Computed values

Compound & Symmetry & Case & Functional & Remark & ρ × λ parallel to the c axis [10⁻¹⁶ Ω m²] \\
\hline
SrIrGa3 & I4mm & - & DFT-r2SCAN & - & 18.74 \\
YNi$_2$GeP & #107 & - & DFT-r2SCAN & - & 9.106 \\
AgZr & #164 & - & DFT-PBEsol & - & 16.72 \\
CdAg$_3$ & #187 & - & DFT-r2SCAN & - & 9.218 \\
SrLa & #164 & - & DFT-r2SCAN & - & 39.87 \\
Zr$_2$RuAl$_3$ & #166 & - & DFT-r2SCAN & - & 10.55 \\
Ag3Cu2In & P-6m2 & - & DFT-r2SCAN & - & 12.18 \\
TaCu$_2$Ga$_3$ & #123 & - & DFT-r2SCAN & - & 11.27 \\
La$_2$Ni$_2$SiAs & #187 & - & DFT-r2SCAN & doubtful: two programs disagree under PBEsol & 501.4 \\
Mg2ZnCu3 & R-3m & - & DFT-PBEsol & - & 7.550 \\
MgLaSn & #129 & - & DFT-r2SCAN & - & 31.77 \\
MgSc$_3$Cu$_2$ & #123 & in the unit cell of MgSc$_3$Ru$_2$ & DFT-r2SCAN & - & 15.39 \\
Sr$_2$Ir$_2$GaSi & #99 & in the unit cell of Sr$_2$Ir$_2$GaGe & DFT-PBEsol & - & 19.20 \\
SrZn$_2$SiAs & #107 & - & DFT-r2SCAN & - & 9.562 \\
NbNiGe & #129 & - & DFT-r2SCAN & - & 7.490 \\
HfCuAl & P-6m2 & - & DFT-r2SCAN & - & 10.03 \\